- reaction of W(CH₃O)₃Cl₂ with CH₃OH to form W(CH₃O)₄Cl and HCl in the gas phase: ωB97X-D3(BJ) W-O bond length in the first product (bond formed by the reaction) 1.87 Å, Mayer bond order (MBO) of the newly formed W–O bond in the first product 1.11, Hirshfeld charge of W in the first product 0.74 e, newly formed H–Cl bond distance in product 2 1.28 Å, H-Cl Mayer BO (bond formed, product 2) 0.99
- the gas-phase protolysis W(CH3O)Br4 + CH3OH → W(CH3O)2Br3 + HBr: ωB97X-D3(BJ) W-O bond length in the first product (bond formed by the reaction) 1.82 Å, Mayer bond order (MBO) of the newly formed W–O bond in the first product 1.27, Hirshfeld charge of W in the first product 0.57 e, newly formed H–Br bond distance in product 2 1.42 Å, H-Br Mayer BO (bond formed, product 2) 0.99